Simulation summary

According to DFT-LDA, Ir3Ga2Al (space group P4/mmm) (+0.75% biaxial strain in the (001) plane) (remark: doubtful: the average over energy may be far from the value at the Fermi level itself, and can even change the other way) has an electronic density of states near the Fermi level (within about 0.2 eV) of 0.415 states/eV per atom.
At the MN12-SX level, orthorhombic Ir-Al compound Ir5Al3 (space group Cmmm, orthorhombic) shows an electronic density of states near the Fermi level (within about 0.2 eV) of 0.336 states/eV per atom.
According to DFT (PBEsol), cubic Ta-Nb-W compound TaNbW2 (space group Fm-3m, cubic) has an electronic density of states near the Fermi level (within about 0.2 eV) of 0.680 states/eV per atom, a mean Fermi velocity ⟨vF⟩ of 7.087 10⁵ m/s, a modulus of rigidity (Hill average) of 87.31 GPa, a VRH-averaged elastic modulus E of 235.5 GPa, an elastic stiffness coefficient c11 of 404.5 GPa and an elastic stiffness coefficient c12 of 186.2 GPa.
At the DFT (PBEsol) level, ScZrCoZn (space group P4mm) shows an electronic density of states near the Fermi level (within about 0.2 eV) of 0.825 states/eV per atom, a mean Fermi velocity ⟨vF⟩ of 2.555 10⁵ m/s, a spin polarization P close to the Fermi level of -4.78 %, a modulus of rigidity (Hill average) of 42.96 GPa, a VRH-averaged elastic modulus E of 114.1 GPa and an elastic stiffness coefficient c11 of 156.3 GPa.